orthorhombic Ti2CN (space group No. 65), (010) face, 17.0 Å thick | PBEsol | workfunction 3.58 eV
trigonal AlScN2 (space group No. 156), neutral N vacancy (next to 3 Al and 1 Sc), calculated in a cell of 36 atoms | PBEsol | total spin moment m_s of the cell 0.999 μ_B | largest atomic spin magnetic moment 0.173 μ_B
orthorhombic SnInO3Br (space group No. 47), Sb at the Sn position, sublattice concentration 1/4 | PBEsol | near-Fermi-level density of states (DOS, window half-width ≈ 0.4 eV) 0.071 states/eV per atom
monoclinic PtCoSi2 (space group No. 4) | MACE-MPA-0 (machine-learned potential) | formation energy per atom -0.47 eV/atom
rhombohedral InMg4Sb (space group No. 166), neutral Sb-on-In antisite, calculated in a cell of 24 atoms | PBEsol | mean outward relaxation of the nearest neighbours around the defect 0.119 Å | maximum atomic displacement in the host lattice 0.131 Å
trigonal MoTaCN (space group No. 156), (11-20) face, 7.3 Å thick | PBE | E_surf 2.61 J m-2
W3NbTe3SSe4, 2D sheet | LDA | near-Fermi-level density of states (DOS, window half-width ≈ 0.4 eV) 0.457 states/eV per atom
cubic Ag3Cu (space group No. 221) | r2SCAN | polycrystalline transverse sound velocity 1.992 km/s | Debye temperature from elastic constants 265.0 K
MoP (space group P-6m2), (11-20) surface, 6.4 Å film | LDA | average nearest-neighbor distance 2.377 Å | separation of the film's two opposite outermost atomic planes 5.005 Å | shortest interatomic contact 2.346 Å
TiMo3C4 (space group P-6m2) | PBEsol | calculated band-gap energy 0.00 eV
orthorhombic CoPtFe2 (space group No. 47) | PBE | near-Fermi-level density of states (DOS, window half-width ≈ 0.2 eV) 0.994 states/eV per atom | Fermi velocity averaged over the Fermi surface 3.054 10⁵ m/s | spin polarisation in the vicinity of the Fermi level -64.22 % | largest atomic spin magnetic moment 2.751 μ_B
monoclinic Al2GaScN4 (space group No. 6) | r²SCAN+D3(BJ) (remark: doubtful: it includes the strain energy of another functional's geometry) | formation energy per atom -1.43 eV/atom
rock-salt SnTe, (110) face, 4.5 Å thick | LDA (remark: doubtful: it includes the strain energy of another functional's geometry) | E_surf 0.31 J m-2
Al3InAsSb3 (space group R3m), (11-20) surface, 8.7 Å film | r2SCAN | ionization potential 4.84 eV
tetragonal Al4CuRu (space group No. 123), neutral B interstitial defect, calculated in a cell of 24 atoms | TPSS | near-Fermi-level density of states (DOS, window half-width ≈ 0.4 eV) 0.348 states/eV per atom
wurtzite AgBr | PBE | calculated band-gap energy 1.06 eV; vs experimental value: AgBr (Fm-3m): band gap = 2.81 eV (approximate)